{"formula": "baddeleyite (ZrO₂)", "case": "Nb_Zr-Sr_Zr pair, net charge -1 e", "xc": "DFT-r2SCAN", "remark": "such values missed their lab check, which had only other elements", "initial-state ΔBE(Zr 3d) vs. defect-free crystal (single atom at r = 2.8 Å from defect center) [eV]": -0.10}